{"compound": "CuBSeS", "space_group": "I2₁2₁2₁", "method": "DFT-r2SCAN", "bulk elastic modulus [GPa]": 109}
{"compound": "Cs3As2Br6Cl3", "space_group": "P-3m1", "method": "r2SCAN+rVV10", "ΔE_hull [meV per atom]": 2, "E_coh [eV per atom]": 2.88, "density [g/cc]": 4.21}
{"compound": "SbP₂O₆F₂", "space_group": "P3̄", "method": "r2SCAN+rVV10", "electron mass m* in the basal (ab) plane [m_e]": 5.5, "electron effective mass me* along the c direction [m_e]": 40}
{"compound": "YbCaK₂P₂", "space_group": "P4̄m2", "method": "r2SCAN+rVV10 shifted to the HSE06 gap", "refractive index for 589 nm light polarised normal to the c axis": 2.67, "index of refraction along c at a wavelength of 589 nm": 2.45}
{"compound": "TiMgKBr₆", "space_group": "Cc", "method": "r2SCAN+U+rVV10", "ΔE_hull [meV per atom]": 21, "density [g/cc]": 3.49}
{"compound": "Au₃Sc₇N₂", "space_group": "Cmmm", "method": "DFT-r2SCAN", "electron occupation of the 3d subshell per scandium atom": 1.8, "occupied Sc 3d band centre relative to EF [eV]": -2.06, "electron occupation of the 5d subshell per gold atom": 9.5, "occupied Au 5d band centre relative to EF [eV]": -4.64, "electron occupation of the 2p subshell per nitrogen atom": 4.3, "occupied N 2p band centre relative to EF [eV]": -4.25}
{"compound": "Rh₁₂BaSi₆", "space_group": "R3̄m", "method": "DFT-r2SCAN", "density of states at the Fermi level [per eV per atom]": 0.51}
{"compound": "PtRh₂Ni₆La₃", "space_group": "R3̄m", "method": "DFT-r2SCAN", "electron occupation of the 4d subshell per rhodium atom": 8.3, "occupied Rh 4d band centre relative to EF [eV]": -2.58, "electron occupation of the 5d subshell per platinum atom": 8.9, "occupied Pt 5d band centre relative to EF [eV]": -3.86}